| formula | case | functional | minimum C-Ru distance [Å] | q_Bader(C solute) [e] | V_Voronoi(C solute) [Å3] |
|---|---|---|---|---|---|
| C interstitial at the asymmetric 64° (8 -9 1 12)/(3 2 -5 -18) grain boundary in hcp Ru | MLIP stability rank 3/106 (rank 1 most stable), solute coverage 0.8 atoms/nm² | DFT (r2SCAN) | 1.99 | -0.72 | 10.9 |